First-principles data

1. INT2 of the aqueous Ge–Si bond cleavage in the GeH(OH)₂–SiH₃ cluster (SiGe model) by OH⁻ with N(CH₃)₄⁺, 3 further explicit waters, etchant at 1 mol/L, its parts already together, associative path; at this point: with the bond broken and a new group on the center: ωB97M-V/SMD//B3LYP-D4 IAO atomic charge at the Ge centre 1.48 e, leaving-silicon IAO charge -0.29 e